## OH-terminated amorphous HfO2 (6.7 OH nm⁻²), HfCl4 adsorbed on a full inhibitor layer of acetic acid (bound by AcOH + OH* → C2H3O2* + H2O; 6.7 per nm²), less one molecule per cell,, 1.19 nm² cell
r2SCAN+rVV10 results
remark: not checked against measurements; one patch of a glass that a learned potential made
molecular E_ads, negative for exothermic adsorption: -1.65 eV

## OH-terminated amorphous Al2O3 (7.2 OH nm⁻²), MoCl5 adsorbed on a full inhibitor layer of acetic acid (bound by AcOH + OH* → C2H3O2* + H2O; 5.4 per nm²), less one molecule per cell,, 1.11 nm² cell
HSE06-D3(BJ)//r2SCAN+rVV10 results
remark: not checked against measurements; includes a rearrangement of the surface; one patch of a glass that a learned potential made; the reference layer relaxed to a lower form; the slab has a lower form
molecular E_ads, negative for exothermic adsorption: -1.33 eV

## bare Cu(111), RuO4 adsorbed on a full inhibitor layer of butylphosphonic acid (bound by BuPO3H2 → PC4H10O3* + ½ H2; 5.4 per nm²), less one molecule per cell,, 1.48 nm² cell
r2SCAN+rVV10 results
remark: not checked against measurements; it binds more strongly between the inhibitors; the adsorbed precursor is ionized, so this holds only at about one per cell; the reference layer relaxed to a lower form
molecular E_ads, negative for exothermic adsorption: -0.88 eV

## bare TiN(100) slab, tetrakis(dimethylamido)molybdenum adsorbed, 1.16 nm² cell
r2SCAN+rVV10 results
remark: not checked against measurements; crowded by its periodic images
molecular E_ads, negative for exothermic adsorption: -3.27 eV

## amorphous Ta2O5 with 4.7 OH per nm², MoCl5 adsorbed on a full inhibitor layer of butylphosphonic acid (bound by BuPO3H2 + OH* → PC4H10O3* + H2O; 4.7 per nm²), 1.27 nm² cell
r2SCAN+rVV10 results
remark: not checked against measurements; one patch of a glass that a learned potential made; the slab has a lower form
molecular E_ads, negative for exothermic adsorption: -0.62 eV

## OH-terminated amorphous SiO2 (4.1 OH nm⁻²), tricarbonyl(trimethylenemethane)ruthenium adsorbed on a full inhibitor layer of tris(dimethylamino)(methyl)silane (bound by SiMe(NMe2)3 + H* → SiC5H15N2* + C2H7N; 1.4 per nm²), less one molecule per cell,, 1.45 nm² cell
optB88-vdW//r2SCAN+rVV10 results
remark: not checked against measurements; one patch of a glass that a learned potential made; the slab has a lower form
molecular E_ads, negative for exothermic adsorption: -0.99 eV

## native copper oxide modeled as Cu2O(100) with 5.6 bridging OH nm⁻², (1-ethyl-1,4-cyclohexadiene)(ethylbenzene)ruthenium adsorbed, 1.43 nm² cell
r2SCAN+rVV10 results
remark: not checked against measurements; crowded by its periodic images
molecular E_ads, negative for exothermic adsorption: -1.21 eV

## a-MoO3 with 4.1 OH/nm² (Mo native oxide model), bis(dimethylamino)dimethylsilane adsorbed, 1.46 nm² cell
HSE06-D3(BJ)//r2SCAN+rVV10 results
remark: not checked against measurements; an electron probably moves on adsorption; one patch of a glass that a learned potential made; the adsorbed molecule is an ion
molecular E_ads, negative for exothermic adsorption: -0.89 eV

## clean ruthenium (0001) surface, tetrakis(dimethylamido)titanium adsorbed on a full inhibitor layer of acetic acid (bound by AcOH → C2H3O2* + ½ H2; 7.6 per nm²), 1.57 nm² cell
rev-vdW-DF2//r2SCAN+rVV10 results
remark: not checked against measurements
molecular E_ads, negative for exothermic adsorption: -0.47 eV

## non-crystalline Si3N4 with 4.3 surface NH2 and 4.3 surface NH per square nanometer, (2,4-dimethylpentadienyl)(ethylcyclopentadienyl)ruthenium adsorbed, 1.16 nm² cell
HSE06-D3(BJ)//r2SCAN+rVV10 results
remark: not checked against measurements; one patch of a glass that a learned potential made; the slab has a lower form
molecular E_ads, negative for exothermic adsorption: -1.09 eV

## bare Co(0001), bis(ethylcyclopentadienyl)ruthenium adsorbed on a full inhibitor layer of (dimethylamino)trimethylsilane (bound by SiMe3(NMe2) → SiC5H14N* + ½ H2; 2.0 per nm²), less one molecule per cell,, 1.47 nm² cell
rev-vdW-DF2//r2SCAN+rVV10 results
remark: not checked against measurements
molecular E_ads, negative for exothermic adsorption: -1.13 eV

## clean tungsten (110) surface, HfCl4 adsorbed on a full inhibitor layer of acetylacetone (enol) (bound by Hacac → C5H7O2* + ½ H2; 2.7 per nm²), 1.48 nm² cell
r2SCAN+rVV10 results
remark: not checked against measurements
molecular E_ads, negative for exothermic adsorption: -0.41 eV

## W native oxide, modeled as a-WO3 with 4.1 OH/nm², tetrakis(dimethylamido)hafnium adsorbed on a full inhibitor layer of bis(dimethylamino)dimethylsilane (bound by SiMe2(NMe2)2 + 2 H* → SiC4H13N* + C2H7N; 2.0 per nm²), less one molecule per cell,, 1.46 nm² cell
rev-vdW-DF2//r2SCAN+rVV10 results
remark: not checked against measurements; one patch of a glass that a learned potential made
molecular E_ads, negative for exothermic adsorption: -0.82 eV

## clean molybdenum (110) surface, MoCl5 adsorbed on a full inhibitor layer of pyrrole (bound by pyrrole → C4H4N* + ½ H2; 4.6 per nm²), less one molecule per cell,, 1.54 nm² cell
r2SCAN+rVV10 results
remark: not checked against measurements; the inhibitors move aside, over an unknown barrier
molecular E_ads, negative for exothermic adsorption: -3.67 eV

## OH-terminated amorphous TiO2 (4.1 OH nm⁻²), (1,3-cyclohexadiene)(p-cymene)ruthenium adsorbed, 1.46 nm² cell
optB88-vdW//r2SCAN+rVV10 results
remark: not checked against measurements; one patch of a glass that a learned potential made
molecular E_ads, negative for exothermic adsorption: -1.56 eV

## 2×1-reconstructed Ge(100) with both atoms of each dimer terminated by one H apiece, SiH3Cl adsorbed, 1.28 nm² cell
ωB97M-V//r2SCAN+rVV10 results
remark: not checked against measurements
molecular E_ads, negative for exothermic adsorption: -0.35 eV